FeNb$_3$O$_{24}$P$_6$ [R3] was studied in r2SCAN+U, where its volume equals 14.1 Å³ per atom. Within r2SCAN, Mg$_2$SiSrZn [I4mm] is found to have an energy of formation of -0.32 eV per atom. Ta2NbMo [F-43m] was studied in r2SCAN, where its permittivity at 633 nm (ε1) equals -0.35 and its permittivity at 633 nm (ε2) equals 19. Within r2SCAN, Ag$_3$In$_2$La [Cmmm] is found to have an interband ε2 (0.5 eV) of 41, an interband ε2 (0.75 eV) of 37, an interband ε2 (1 eV) of 23, an interband ε2 (1.25 eV) of 23, an interband ε2 (1.5 eV) of 26 and an interband ε2 (2 eV) of 16. CuGa$_2$LaNi [P4/nmm] was studied in r2SCAN, where its wavelength (dip in reflectance) equals 490 nm and its reflectance (dip in reflectance) equals 46 %. Within r2SCAN+U, LaO$_6$SrTi$_2$ [I$\bar{4}$2m] is found to have a volume of 12.1 Å³ per atom. Au$_2$BaGa [Pnma] was studied in r2SCAN, where its interband ε2 (3 eV) equals 11 and its interband ε2 (5 eV) equals 6.0. Within r2SCAN, Ti5Ir4In [P4/mmm] is found to have a nearest neighbours (Ti–Ir) of 2.64 Å and a nearest neighbours (In–In) of 2.93 Å. CaO$_{10}$Si$_3$Y$_2$ [P$\bar{1}$] was studied in r2SCAN shifted to the HSE06 gap, where its onset of direct absorption at 1 per μm equals 7.26 eV, its calculated onset above band gap equals 0.44 eV, its onset of direct absorption at 10 per μm equals 7.87 eV, its direct absorption at 589 nm equals 0.00 per μm and its efficiency of an ideal solar cell 0.5 μm thick by direct absorption equals 0.0 %. F$_8$Na$_2$SrU [I$\bar{4}$m2] was studied in HSE06, where its calculated least direct gap equals 3.43 eV. Within r2SCAN, CaH$_8$Mg$_2$Ru [P$\bar{3}$m1] is found to have a field gradient Vzz (Ca) of -3.33 ×10²¹ V/m², a field gradient's asymmetry (Ca) of 0.00, a quadrupole coupling size (Ca) of 3.29 MHz, a highest NQR line (Ca) of 0.704 MHz, a field gradient Vzz (Mg) of -0.67 ×10²¹ V/m² and a field gradient's asymmetry (Mg) of 0.00. Within r2SCAN+rVV10, C$_7$H$_7$MnN$_7$O [Cc] is found to have a mean electron mass of 8.30 electron masses. Ga$_2$Ir$_3$S$_2$ [R$\bar{3}$m] was studied in r2SCAN, where its colour CIELAB (L*) equals 75, its colour CIELAB (a*) equals 3, its colour CIELAB (b*) equals 6 and its colour CIELAB (C*) equals 6. Within r2SCAN, MoPt$_2$Ta [I4/mmm] is found to have a volume of 15.6 Å³ per atom. Within r2SCAN+U, O$_8$PaTi$_2$U [P1] is found to have an electron density of states mass of 13 m_e, an effective density of conduction states at 300 K of 1.2e+21 per cm³, a distance to the next conduction band of its spin of 0.01 eV, a hole mass of 25 m_e, a hole density of states mass of 18 m_e and an effective density of valence states at 300 K of 1.9e+21 per cm³. CrNb$_2$ [I4/mmm] was studied in r2SCAN, where its quadrupole coupling size (Cr) equals 0.562 MHz and its highest NQR line (Cr) equals 0.281 MHz. Within r2SCAN+rVV10, K$_3$Se$_3$Zr [C2/m] is found to have an electron density of states mass of 0.57 m_e, an effective density of conduction states at 300 K of 1.1e+19 per cm³, a distance to the next conduction band of 0.41 eV, a hole mass of 3.2 m_e, a hole density of states mass of 5.0 m_e and an effective density of valence states at 300 K of 2.8e+20 per cm³. Ba2MnNbO6 [Pnma] was studied in r2SCAN+U, where its mean Bader basin volume (Ba) equals 21.1 Å³, its mean Bader basin volume (Mn) equals 8.1 Å³, its mean Bader basin volume (Nb) equals 8.9 Å³ and its mean Bader basin volume (O) equals 12.6 Å³. BaSrCu4V4O16 [I-42d] was studied in r2SCAN, where its energy above hull equals 8 meV/atom, its cohesive energy equals 5.41 eV/atom and its density equals 4.76 g/cm³. Within r2SCAN, Sc5ZnSn3 [P63/mcm] is found to have an energy of formation of -0.69 eV per atom. Within r2SCAN, FeGe$_2$Ti [Pbam] is found to have a mean Bader charge (Ti) of 1.33 e, a mean Bader charge (Fe) of 0.03 e and a mean Bader charge (Ge) of -0.68 e. Within HSE06, GeNiO$_6$Te [P$\bar{3}$1c] is found to have a calculated least direct gap of 4.47 eV and a calculated band gap with spin-orbit coupling of 4.05 eV. MgRh$_4$Sc$_5$ [P4/mmm] was studied in r2SCAN, where its bulk modulus equals 103 GPa. Within r2SCAN+rVV10, Al(OH)2At·2H2O [C2/c] is found to have a mean Bader basin volume (Al) of 3.2 Å³, a mean Bader basin volume (O) of 16.8 Å³, a mean Bader basin volume (H) of 2.6 Å³ and a mean Bader basin volume (At) of 60.4 Å³.